Task: estimate the r2SCAN+rVV10 result for the reaction Si-CH3 + CH3OH → Si-OCH3 + CH4 of one molecule with one Si-CH3 bond in hydrogenated amorphous SiCN with 39 atomic percent hydrogen (simulated as Si₃₆N₂₂C₂₈H₅₄) (one representative reaction site, r(Si–C) = 1.87 Å, first shell of attacked Si: 1 H + 3 C, of leaving C: 3 H + 1 Si, at 105°, 113° and 114° from the C–Si bond) (remark: the glass is a bond-switching model).
Answer: zero-point correction to the energy of the molecule beside the bond before it reacts (relative to the free gas and the empty glass) 0.06 eV, zero-point correction to the transition-state energy (relative to the free gas and the empty glass) -0.08 eV and zero-point correction to the reaction energy (from the free gas and the empty glass, with the by-product removed to the gas) -0.03 eV

Task: estimate the r2SCAN+rVV10 result for the reaction Si-CH3 + H2 → Si-H + CH4 of one molecule with one Si-CH3 bond in porous carbon-doped oxide (SiCOH) with a methyl-to-silicon ratio of 2:3 (Si₂₇C₁₈O₄₅H₅₄ supercell) (at one 1.83 Å Si–C linkage selected for a low-energy final state, target Si bonded to 3 O and 1 C, leaving C to 3 H and 1 Si, with Si–C–X angles of 110°, 110° and 111°) (remark: the glass is a bond-switching model).
Answer: zero-point correction to the energy of the molecule beside the bond before it reacts (relative to the free gas and the empty glass) 0.12 eV and zero-point correction to the reaction energy (from the free gas and the empty glass, with the by-product removed to the gas) 0.17 eV